First-principles data

formula & symmetry & case & functional & remark & result \\
\hline
rhombohedral permanganate of potash & R3m, no. 160 & no spin & r²SCAN & - & computed minimum direct band gap 2.24 eV \\
OsSbSe & P21/c & - & HSE & - & computed minimum direct band gap 1.93 eV \\
MnPd$_{2}$F$_{6}$ & P4$_{2}$/mnm & - & HSE & - & computed minimum direct band gap 2.68 eV; mass per unit volume 5.08 g/cm³ \\
iron oxyfluoride (FeOF) & P31m & - & r2SCAN+U & - & computed minimum direct band gap 2.79 eV \\
Pb$_{2}$Bi$_{4}$Sb$_{2}$Te$_{11}$ & R$\bar{3}$m & - & HSE & - & computed minimum direct band gap 0.95 eV \\
RbHP$_{2}$O$_{6}$ & Cc & - & r²SCAN & - & computed minimum direct band gap 3.94 eV \\
NaBaPdH$_{3}$ & P6$_{3}$/mmc & - & r2SCANh & - & computed minimum direct band gap 2.83 eV; mass per unit volume 4.67 g/cm³; decomposition energy (negative if stable) -9 meV/atom \\
BaSr$_{2}$SnSe$_{4}$ & P4/mmm & - & HSE & - & computed minimum direct band gap 1.06 eV \\
BaSi3P2S4 & P21 & - & HSE & - & computed minimum direct band gap 2.82 eV \\
NaErSe$_{2}$ & R$\bar{3}$m & - & HSE & 4f levels left out & computed minimum direct band gap 3.74 eV \\
Ba2LuBiO6 & I4/m & - & HSE & - & computed minimum direct band gap 3.48 eV \\
BePtBr$_{4}$ & C2/c & - & HSE06+D3 & - & computed minimum direct band gap 2.95 eV; computed band gap in the presence of spin-orbit coupling 2.81 eV; mass per unit volume 5.63 g/cm³; decomposition energy (negative if stable) 47 meV/atom \\
Ba$_{2}$GeMoO$_{6}$ & Fm$\bar{3}$m & - & r2SCAN+U & - & computed minimum direct band gap 1.09 eV \\
SnGeF$_{8}$ & Cmmm & - & HSE & - & computed minimum direct band gap 5.98 eV \\
Mg5(OH)10·18H2O & P1 & - & r2SCAN+rVV10 & - & computed minimum direct band gap 4.77 eV \\
RbKTe & P6$_{3}$/mmc & - & HSE & - & computed minimum direct band gap 2.43 eV \\